Computed values

Formula; Space group; System; Method; Remark; Work function [eV]
TaSiC2; R3m; (11-20) surface, 9.6 Å film; PBEsol; -; 4.07
TiSTe; P3m1; isolated sheet, thickness of 2 layers; rVV10; doubtful; 5.21